Computed values

INT1 for aqueous OH⁻/N(CH₃)₄⁺-mediated Si–Ge cleavage in Si(OH)₃–GeH₃ (SiGe cluster model), 3 further explicit waters, etchant at 1 mol/L, its parts already together, associative path; at this point: adduct by ωB97M-V/SMD//B3LYP-D4 => Wiberg bond order (WBO) of the silicon–germanium bond to the leaving group 0.65, q_IAO(central Si) 1.66 e, IAO charge on the leaving Ge -0.08 e
second transition state in the aqueous oxidation of the Si-Ge bond of SiH3-GeH3 (a cluster model of SiGe) by H2O2 with F⁻, 3 further explicit waters, etchant at 1 mol/L, its parts already together, multistep oxidation; at this point: Ge-O forms, Si-Ge breaks, O-O breaks and H transfer by ωB97M-V/SMD//B3LYP-D4 => Wiberg bond order (WBO) of the silicon–germanium bond to the leaving group 0.71, q_IAO(central Si) 0.68 e, IAO charge on the leaving Ge 0.15 e
the first intermediate in the aqueous cleavage of the Si-Ge bond of Si(GeH3)2(OH)-GeH3 (a cluster model of SiGe) by OH⁻ with N(CH3)4⁺, 3 further explicit waters, etchant at 1 mol/L, its parts already together, associative path; at this point: adduct by ωB97M-V/SMD//B3LYP-D4 => Wiberg bond order (WBO) of the silicon–germanium bond to the leaving group 0.89, q_IAO(central Si) 0.91 e, IAO charge on the leaving Ge 0.12 e
first transition state in the aqueous oxidation of the Si-Ge bond of Si(GeH3)2(OH)-GeH3 (a cluster model of SiGe) by H2O2 with HF, 3 further explicit waters, etchant at 1 mol/L, its parts already together, multistep oxidation; at this point: Si-O forms and 2 H transfers by ωB97M-V/SMD//B3LYP-D4 => Wiberg bond order (WBO) of the silicon–germanium bond to the leaving group 0.97, q_IAO(central Si) 0.57 e, IAO charge on the leaving Ge 0.24 e, WBI of the forming Si–O bond 0.12
second transition state in the aqueous oxidation of the Si-Ge bond of Si(OH)3-GeH3 (a cluster model of SiGe) by peracetic acid with HF, 3 further explicit waters, etchant at 1 mol/L, its parts already together, multistep oxidation; at this point: Ge-O forms, Si-Ge breaks and O-O breaks by ωB97M-V/SMD//B3LYP-D4 => Wiberg bond order (WBO) of the silicon–germanium bond to the leaving group 0.68, q_IAO(central Si) 1.62 e, IAO charge on the leaving Ge 0.14 e
transition state 2 for aqueous-phase rupture of the Si–Ge bond by H₂O in a Si(OH)F₂-GeH₃ cluster representing SiGe, 3 further explicit waters, in pure water, associative path; at this point: Si-Ge breaks by ωB97M-V/SMD//B3LYP-D4 => Wiberg bond order (WBO) of the silicon–germanium bond to the leaving group 0.17, q_IAO(central Si) 2.01 e, IAO charge on the leaving Ge -0.39 e
first intermediate in HF-induced Si–Ge bond rupture in water for a Si(OH)₃–Ge(SiH₃)₃ cluster representing SiGe, 3 further explicit waters, etchant at 1 mol/L, associative path; at this point: adduct by ωB97M-V/SMD//B3LYP-D4 => Wiberg bond order (WBO) of the silicon–germanium bond to the leaving group 0.81, q_IAO(central Si) 1.63 e, IAO charge on the leaving Ge -0.38 e, Wiberg bond index of the newly formed Si–F bond 0.46
the first intermediate in the aqueous cleavage of the Si-Ge bond of SiH(GeH3)(OH)-GeH3 (a cluster model of SiGe) by OH⁻ with N(CH3)4⁺, 3 further explicit waters, etchant at 1 mol/L, its parts already together, associative path; at this point: adduct by ωB97M-V/SMD//B3LYP-D4 => Wiberg bond order (WBO) of the silicon–germanium bond to the leaving group 0.68, q_IAO(central Si) 1.00 e, IAO charge on the leaving Ge -0.04 e